First-principles data

When LiO₂Sc (space group P6₃/mmc, No. 194) is calculated with PBEsol, the formation energy from the elements is -2.92 eV per atom.

When GaLaN₈Sc₆ (space group C2/m, No. 12) is calculated with LDA (remark: doubtful: it includes the strain energy of another functional's geometry), the formation energy from the elements is -1.88 eV per atom.

When OS₂ScY (space group P4/nmm, No. 129) is calculated with MACE-MPA-0 (machine-learned potential), the formation energy from the elements is -2.50 eV per atom.

When Al₃CuIn₂Se₈ (space group P4̄, No. 81) is calculated with HSE06, the formation energy from the elements is -0.82 eV per atom.

We ran HSE06 on Mn₅Ta₄V (space group P4/mmm, No. 123) and found that its formation energy from the elements is 0.40 eV per atom.

We ran HSE06 on ZrSi3CGe3 (space group P3m1) (remark: doubtful: it includes the strain energy of another functional's geometry) and found that its formation energy from the elements is -0.02 eV per atom.

When Co₃Ir₃TaW (space group Amm2, No. 38) is calculated with HSE06, the formation energy from the elements is -0.36 eV per atom.

When HgLi₂SSe₃Si (space group Cm, No. 8) (Cm atomic arrangement with 50% mixed pairs) is calculated with PBEsol, the formation energy from the elements is -0.75 eV per atom.

When C₁₀H₈Br₂F₂Sb₂Pt (space group P1̄, No. 2) is calculated with rVV10, the formation energy from the elements is -0.09 eV per atom.

When Ba₂F₆Mg (space group I4/mmm, No. 139) is calculated with PBEsol, the formation energy from the elements is -3.74 eV per atom.

We ran TM on PtPdIn4 (space group P4/mmm) (remark: doubtful: it includes the strain energy of another functional's geometry) and found that its formation energy from the elements is -0.41 eV per atom.

We ran LDA on Cs2AuCuTe2 (space group C2/m) and found that its formation energy from the elements is -0.53 eV per atom.

We ran HSE06 on Al₂B₆Cd (space group P6/mmm, No. 191) and found that its formation energy from the elements is 0.20 eV per atom.

We ran AM05 on In₆PtSr (space group P4/mmm, No. 123) (remark: doubtful: it includes the strain energy of another functional's geometry) and found that its formation energy from the elements is -0.35 eV per atom.

When Ag₂CuPTe₄ (space group I4̄, No. 82) is calculated with r2SCAN, the formation energy from the elements is -0.02 eV per atom.

We ran vdW-DF-C09 on In₄IrPt₃Sr₂ (space group P4̄m2, No. 115) and found that its formation energy from the elements is -0.54 eV per atom.

When P₂Ru₂Ta (space group P3̄m1, No. 164) is calculated with RPA@r2SCAN, the formation energy from the elements is -0.51 eV per atom.

We ran PET-MAD-S 1.6 (machine-learned potential) on AsSTa (space group Immm, No. 71) and found that its formation energy from the elements is -0.79 eV per atom.

We ran r2SCAN on Co₂LuNi (space group P4/mmm, No. 123) (remark: doubtful: it relaxed to a cell whose proportions differ from the given one's by over 8%) and found that its formation energy from the elements is -0.07 eV per atom.

We ran PET-OMAD-S (machine-learned potential) on Al₃As₂B₄Sb₅ (space group Imm2, No. 44) and found that its formation energy from the elements is 0.24 eV per atom.

When CoRh₃Ru₄ (space group Pm, No. 6) is calculated with BEEF-vdW (remark: doubtful: it includes the strain energy of another functional's geometry), the formation energy from the elements is 0.08 eV per atom.

When AuPt₅ (space group Cmmm, No. 65) is calculated with PBEsol, the formation energy from the elements is 0.04 eV per atom.

We ran r2SCAN on CGaZr₃ (space group Cmcm, No. 63) and found that its formation energy from the elements is -0.82 eV per atom.

We ran TPSS on BaHfO₆SrV (space group F4̄3m, No. 216) (remark: doubtful: it includes the strain energy of another functional's geometry) and found that its formation energy from the elements is -3.09 eV per atom.

We ran r2SCAN+D3(BJ) on ordered NiSe₁.₅S₀.₅ (space group C2/m, No. 12) (C2/m atomic arrangement with 33% mixed pairs) and found that its formation energy from the elements is -0.35 eV per atom.

When CaNiSi₂ (space group P6₃/mmc, No. 194) is calculated with PBEsol, the formation energy from the elements is -0.64 eV per atom.

We ran PET-OMat-S (machine-learned potential) on Al3PAsSb (space group P3m1) and found that its formation energy from the elements is -0.36 eV per atom.

We ran BEEF-vdW on CdIn₅La (space group P4/mmm, No. 123) and found that its formation energy from the elements is -0.22 eV per atom.

We ran vdW-DF2 on Au₂BiSr₂ (space group Immm, No. 71) (remark: doubtful: it includes the strain energy of another functional's geometry) and found that its formation energy from the elements is -0.83 eV per atom.

We ran rSCAN on NiPdSn₄ (space group P4/mmm, No. 123) (remark: doubtful: it includes the strain energy of another functional's geometry) and found that its formation energy from the elements is -0.22 eV per atom.

When Cr₂TaTi₄W₂ (space group C2/m, No. 12) is calculated with HSE06 (remark: doubtful: it includes the strain energy of another functional's geometry), the formation energy from the elements is 0.33 eV per atom.

We ran r2SCAN+D3(BJ) on C₂H₆S₆ (space group P2₁/c, No. 14) and found that its formation energy from the elements is -0.01 eV per atom.